Simulation summary

Compound  Space group  Case  Functional  Result
CaFe2O4-type BaLa2O4  -  O 1s core-level photoemission  HSE  binding energy with respect to the top of the valence band 525.77 eV
Zn4InGaO7  P63/mmc  Ga 2p core level, reference: gallium, in space group 64  r²SCAN  binding energy with respect to the top of the valence band 1116.25 eV; chemical shift of the core level -0.15 eV; initial-state CLS -2.22 eV; BE shift due to core-hole screening 2.07 eV
SrBiO3  P21/c  O 1s core level  HSE  binding energy with respect to the top of the valence band 527.37 eV
ZnTe  P6_422, #181  Zn 2p3/2 core-level photoemission  HSE  binding energy with respect to the top of the valence band 1019.06 eV
LaY7O12  I2_12_12_1, #24  O 1s core-level photoemission  HSE  binding energy with respect to the top of the valence band 526.08 eV
CaWO4  I4_1/a, #88  Ca 2p3/2 core-level photoemission  HSE  binding energy with respect to the top of the valence band 342.80 eV
Ag2O3  Fdd2, #43  Ag 3d core-level photoemission, reference: silver, in space group 225  r²SCAN  binding energy with respect to the top of the valence band 367.70 eV; chemical shift of the core level -0.60 eV; initial-state CLS -0.34 eV; BE shift due to core-hole screening -0.26 eV
pyrochlore Bi2Sn2O7  -  Bi 4f7/2 core-level photoemission  HSE  binding energy with respect to the top of the valence band 155.49 eV
Sr2Ti6O13  C2/m, #12  Sr 3d5/2 core-level photoemission  r2SCAN+U  binding energy with respect to the top of the valence band 134.89 eV
Ga3AlN4  Cm, #8  Al 2p core-level photoemission, reference: aluminium, in space group 225  r²SCAN  binding energy with respect to the top of the valence band 71.79 eV; chemical shift of the core level -0.91 eV; initial-state CLS -2.65 eV; BE shift due to core-hole screening 1.74 eV
Ag3Sn2Si3P6  I-43m, #217  P 2p3/2 core-level photoemission  HSE  binding energy with respect to the top of the valence band 129.41 eV
OI-HfO2  -  Hf 4f7/2 core-level photoemission  HSE  binding energy with respect to the top of the valence band 13.55 eV
TiSnO4  I4_1md, #109  Sn 3d core-level photoemission, reference: white tin, in space group 141  r²SCAN  binding energy with respect to the top of the valence band 484.55 eV; chemical shift of the core level -0.35 eV; initial-state CLS -1.98 eV; BE shift due to core-hole screening 1.62 eV
BaSr4O5  C2/m, #12  O 1s core-level photoemission  HSE  binding energy with respect to the top of the valence band 525.65 eV
CuAlTe2  I-42d  Al 2p core level, reference: aluminium, in space group 225  r²SCAN  binding energy with respect to the top of the valence band 73.75 eV; chemical shift of the core level 1.05 eV; initial-state CLS 0.59 eV; BE shift due to core-hole screening 0.46 eV
TmAgSe2  P212121  Ag 3d5/2 core level  HSE  binding energy with respect to the top of the valence band 365.54 eV
BiMnVO5  P-1, #2  V 2p3/2 core-level photoemission  HSE  binding energy with respect to the top of the valence band 514.59 eV
MgV2O5  Cmcm  Mg 2p core level, reference: magnesium, in space group 194  r²SCAN  binding energy with respect to the top of the valence band 50.06 eV; chemical shift of the core level 0.56 eV; initial-state CLS -1.62 eV; BE shift due to core-hole screening 2.18 eV
CuInCr4S8  F-43m, #216  In 3d core-level photoemission, reference: indium, in space group 139  r²SCAN  binding energy with respect to the top of the valence band 444.42 eV; chemical shift of the core level 0.52 eV; initial-state CLS -0.17 eV; BE shift due to core-hole screening 0.70 eV
CaSnO3  Pnma  O 1s core level, reference: IrO2, in space group 136  r²SCAN  binding energy with respect to the top of the valence band 527.72 eV; chemical shift of the core level -2.28 eV; initial-state CLS -3.98 eV; BE shift due to core-hole screening 1.70 eV
Bi2SiO5  Cmc21  Si 2p3/2 core level  HSE  binding energy with respect to the top of the valence band 99.26 eV
CuRhF6  R-3, #148  Cu 2p3/2 core-level photoemission  HSE  binding energy with respect to the top of the valence band 928.65 eV
brannerite-type CuV2O6  C2/m  O 1s core level  HSE  binding energy with respect to the top of the valence band 526.56 eV
YScO3  Ibca  O 1s core level, reference: IrO2, in space group 136  r²SCAN  binding energy with respect to the top of the valence band 527.57 eV; chemical shift of the core level -2.43 eV; initial-state CLS -4.06 eV; BE shift due to core-hole screening 1.63 eV